Simulation summary

DFT-r2SCAN predicts that Zr$_{2}$NbAu (P4/mmm) has an avg. Bader vol. (Zr) of 16.2 Å^3, an avg. Bader vol. (Nb) of 21.9 Å^3 and an avg. Bader vol. (Au) of 25.6 Å^3.
DFT-r2SCAN predicts that ScCoGa$_{5}$ (P4/mmm) has an avg. Bader vol. (Sc) of 11.0 Å^3, an avg. Bader vol. (Co) of 13.6 Å^3 and an avg. Bader vol. (Ga) of 17.1 Å^3.
DFT-r2SCAN gives EuInN (P4/nmm) an avg. Bader vol. (Eu) of 18.3 Å^3, an avg. Bader vol. (In) of 23.0 Å^3 and an avg. Bader vol. (N) of 16.4 Å^3.
DFT-r2SCAN predicts that YSc$_{5}$Zn$_{6}$ (Immm) has an avg. Bader vol. (Y) of 16.6 Å^3, an avg. Bader vol. (Sc) of 12.5 Å^3 and an avg. Bader vol. (Zn) of 25.1 Å^3.
r2SCAN+U+rVV10 gives CsCdCrCl6 (P312) an avg. Bader vol. (Cs) of 38.6 Å^3, an avg. Bader vol. (Cd) of 15.8 Å^3, an avg. Bader vol. (Cr) of 9.2 Å^3 and an avg. Bader vol. (Cl) of 30.9 Å^3.
r2SCAN+U predicts that CaNiP2O7 (P-1) has an avg. Bader vol. (Ca) of 12.1 Å^3, an avg. Bader vol. (Ni) of 9.1 Å^3, an avg. Bader vol. (P) of 2.8 Å^3 and an avg. Bader vol. (O) of 13.9 Å^3.
DFT-r2SCAN predicts that Fe$_{2}$Sb (I4/mmm) has an avg. Bader vol. (Fe) of 12.3 Å^3 and an avg. Bader vol. (Sb) of 24.6 Å^3.
DFT-r2SCAN predicts that PdPtZn (I4mm) has an avg. Bader vol. (Pd) of 15.4 Å^3, an avg. Bader vol. (Pt) of 17.5 Å^3 and an avg. Bader vol. (Zn) of 10.2 Å^3.
DFT-r2SCAN gives VRuRhAl (F$\bar{4}$3m) an avg. Bader vol. (V) of 9.2 Å^3, an avg. Bader vol. (Ru) of 19.6 Å^3, an avg. Bader vol. (Rh) of 19.4 Å^3 and an avg. Bader vol. (Al) of 5.3 Å^3.
DFT-r2SCAN predicts that YAl (Pbcm) has an avg. Bader vol. (Y) of 18.5 Å^3 and an avg. Bader vol. (Al) of 28.6 Å^3.
DFT-r2SCAN gives MgPd$_{2}$Al$_{5}$ (Immm) an avg. Bader vol. (Mg) of 7.4 Å^3, an avg. Bader vol. (Pd) of 34.9 Å^3 and an avg. Bader vol. (Al) of 11.9 Å^3.
DFT-r2SCAN gives La4IrSn2 (C2/m) an avg. Bader vol. (La) of 26.0 Å^3, an avg. Bader vol. (Ir) of 34.4 Å^3 and an avg. Bader vol. (Sn) of 40.4 Å^3.